First-principles data

Within r2SCAN+rVV10, BaHfSeS2 in P4/mmm, tetragonal is found to have an electron density-of-states effective mass of 0.72 m_e, a 300 K effective density of conduction-band states NC of 1.5e+19 cm⁻³, a CB1–CB2 separation of 0.00 eV, a hole effective mass of 0.82 m_e, a m*_DOS,h of 1.6 m_e and a NV (300 K) of 5.2e+19 cm⁻³.

Within r2SCAN+U, MgFe4(PO4)4 in P-1 is found to have an electron density-of-states effective mass of 17 m_e, a 300 K effective density of conduction-band states NC of 1.8e+21 cm⁻³, a spacing of the two lowest conduction bands in the spin channel of the CBM of 0.09 eV, a m*_DOS,h of 25 m_e, a NV (300 K) of 3.2e+21 cm⁻³ and a splitting between the top valence band and the next same-spin band of 0.97 eV.

ordered In0.75Al1.25O3 in Ia-3d, cubic was studied in r2SCAN meta-GGA, where its electron density-of-states effective mass equals 0.31 m_e, its 300 K effective density of conduction-band states NC equals 4.3e+18 cm⁻³, its CB1–CB2 separation equals 1.91 eV, its hole effective mass equals 14 m_e, its m*_DOS,h equals 21 m_e and its NV (300 K) equals 2.4e+21 cm⁻³.

Na2PbO3 in C2/m, monoclinic was studied in r2SCAN meta-GGA, where its electron density-of-states effective mass equals 0.34 m_e, its 300 K effective density of conduction-band states NC equals 4.9e+18 cm⁻³, its CB1–CB2 separation equals 2.62 eV, its hole effective mass equals 6.1 m_e, its m*_DOS,h equals 14 m_e and its NV (300 K) equals 1.3e+21 cm⁻³.